Simulation summary

PBEsol gives trigonal GaAl5P6 (space group P31m, #157) (+1.6% equibiaxial strain in (0001), other strain components zero) an energy relative to the unstrained cell of 6.745 meV/atom and a mean in-plane stress, positive in tension of 3.188 GPa.
PBEsol+D3(BJ) predicts that Janus SnSSe (space group P3m1, #156) ((0001) in-plane biaxial strain of -2.4%) has an energy relative to the unstrained cell of 11.85 meV/atom and a mean in-plane stress, positive in tension of -3.584 GPa.
r2SCAN predicts that orthorhombic Ti2CaSrO6 (space group Cmmm, #65) ((001) in-plane biaxial strain of -1%) has an energy relative to the unstrained cell of 2.378 meV/atom and a mean in-plane stress, positive in tension of -3.337 GPa.
r2SCAN gives Hf4ZrN5 (space group Immm) (+1.5% biaxial strain in the (001) plane) (remark: doubtful) an energy relative to the unstrained cell of 8.014 meV/atom.
GFN1-xTB (tight binding) gives SnSi9 (space group I-4m2) (+0.5% uniaxial strain along [001]) an energy relative to the unstrained cell of 0.147 meV/atom and a uniaxial stress, positive in tension of 0.415 GPa.
rigid-ion Morse (force field) predicts that Ge2SnSiO8 (space group Immm) (-0.8% biaxial strain in the (010) plane) has an energy relative to the unstrained cell of 2.230 meV/atom and a mean in-plane stress, positive in tension of -4.611 GPa.
MACE-MPA-0 (machine-learned potential) predicts that GeSi3 (space group Cm) (-1% uniaxial strain along [001]) has an energy relative to the unstrained cell of 0.658 meV/atom and a uniaxial stress, positive in tension of -0.922 GPa.
PBE gives NiAs-type molybdenum mononitride (space group P63/mmc, #194) (under uniaxial strain of +1% in the [1-100] direction) an energy relative to the unstrained cell of 1.335 meV/atom and a uniaxial stress, positive in tension of 4.530 GPa.
PBE predicts that Pb4SnS4Se (space group R3m) (-2.4% biaxial strain in the (11-20) plane) has an energy relative to the unstrained cell of 10.24 meV/atom and a mean in-plane stress, positive in tension of -2.553 GPa.
PBEsol predicts that rhombohedral Zn3Mg5O8 (space group R3m, #160) ((0001) in-plane biaxial strain of -2.25%) has an energy relative to the unstrained cell of 11.46 meV/atom and a mean in-plane stress, positive in tension of -8.896 GPa.
LDA predicts that trigonal W2SeTe3 (space group P3m1, #156) ((0001) in-plane biaxial strain of +2.4%) has an energy relative to the unstrained cell of 14.38 meV/atom and a mean in-plane stress, positive in tension of 4.144 GPa.
GFN1-xTB (tight binding) predicts that tetragonal AlGa6InN8 (space group P-42m, #111) ((001) in-plane biaxial strain of +1.2%) has an energy relative to the unstrained cell of 1.620 meV/atom and a mean in-plane stress, positive in tension of 1.607 GPa.
PBE predicts that rhombohedral SnHgCO (space group R3m, #160) (sheared by +3.6% between the [1-100] and [0001] axes) has an energy relative to the unstrained cell of 2.224 meV/atom and a shear stress of 1.071 GPa.
SevenNet-0 (machine-learned potential) gives CePdGa6 (space group P4/mmm) (-3% biaxial strain in the (100) plane, other dimensions held) an energy relative to the unstrained cell of 18.85 meV/atom and a mean in-plane stress, positive in tension of -5.692 GPa.
SevenNet-l3i5 (machine-learned potential) gives orthorhombic Nb2PbCaO6 (space group Amm2, #38) (ε = -4.5% along [100], all other strain components zero) an energy relative to the unstrained cell of 28.55 meV/atom and a uniaxial stress, positive in tension of -15.02 GPa.
PET-OMat-S (machine-learned potential) predicts that grattarolaite (Fe3PO7) (space group R3m) (-2.25% biaxial strain in the (0001) plane, other dimensions held) (remark: not the ground state) has an energy relative to the unstrained cell of 10.74 meV/atom and a mean in-plane stress, positive in tension of -6.572 GPa.
PBEsol predicts that MgCdTe2 (space group P-4m2) (-2.4% uniaxial strain along [001]) has an energy relative to the unstrained cell of 1.285 meV/atom and a uniaxial stress, positive in tension of -0.477 GPa.
PBEsol predicts that wurtzite MgO (space group P63mc) (-0.8% uniaxial strain along [1-100]) has an energy relative to the unstrained cell of 0.264 meV/atom and a uniaxial stress, positive in tension of -0.849 GPa.
SevenNet-l3i5 (machine-learned potential) gives CuAu-I ordered GaInAs2 ((001) in-plane biaxial strain of -1.5%) an energy relative to the unstrained cell of 3.024 meV/atom and a mean in-plane stress, positive in tension of -1.224 GPa.
MACE-MPA-0 (machine-learned potential) predicts that MnP-type iron monoarsenide ((010) in-plane biaxial strain of +1.2%) has an energy relative to the unstrained cell of 1.827 meV/atom and a mean in-plane stress, positive in tension of 1.836 GPa.
PET-MAD-S 1.6 (machine-learned potential) predicts that rhombohedral yttrium monoaluminate (space group R-3c, #167) ((0001) in-plane biaxial strain of -1%) has an energy relative to the unstrained cell of 3.296 meV/atom and a mean in-plane stress, positive in tension of -5.207 GPa.
PBEsol gives rhombohedral AlGa2InSb4 (space group R3m, #160) (under uniaxial strain of -1% in the [11-20] direction) an energy relative to the unstrained cell of 0.671 meV/atom and a uniaxial stress, positive in tension of -0.704 GPa.
PET-OMAD-S (machine-learned potential) predicts that an atomically thin sheet of PtSnS4 (+3% uniaxial strain along the shortest lattice vector, other dimensions fixed) has an energy relative to the unstrained cell of 7.423 meV/atom and a uniaxial stress, positive in tension of 2.108 N/m.
PBE gives orthorhombic aluminum orthoniobate (space group Imm2, #44) ((001) in-plane biaxial strain of +1%) an energy relative to the unstrained cell of 1.121 meV/atom and a mean in-plane stress, positive in tension of 1.093 GPa.